Simulation summary

When Bi2As2STe5 (space group R3m) (on the lattice of Bi2Sb2STe5) is calculated with HSE, the theoretical smallest direct gap is 0.770 eV.
When Nb3VS10 (space group Pm) is calculated with r2SCAN+D3(BJ), the theoretical smallest direct gap is 0.406 eV.